formula & space group & functional & calculated band-gap energy [eV] \\
\hline
AgIn4Ga & I4/mcm & r2SCAN meta-GGA & 0.00 \\